Simulation summary

Mn5O8 (manganese oxide) in C2/m by r2SCAN+U => Gibbs free energy of OH adsorption 0.73 eV, overpotential for the oxygen evolution reaction (OER) 0.59 V, Gibbs free energy change for converting adsorbed OH to adsorbed O 1.82 eV, absolute deviation of the OH* → O* reaction free energy from 1.6 eV 0.22 eV
GdNi(SO4)(OH)3 in Pnma by r2SCAN+U => Gibbs free energy of OH adsorption 1.93 eV, overpotential for the oxygen evolution reaction (OER) 1.04 V, Gibbs free energy change for converting adsorbed OH to adsorbed O 2.27 eV, absolute deviation of the OH* → O* reaction free energy from 1.6 eV 0.67 eV